Simulation summary

| formula | space group | method | remark | energy of mixing ΔE_mix (reference states: LaAlSe2 and LaAlS2, both in space group P21/m) [meV/atom] |
|---|---|---|---|---|
| ordered LaAlSe1.5S0.5 | Pm | LDA | doubtful: it includes the strain energy of another functional's geometry | 11.43 |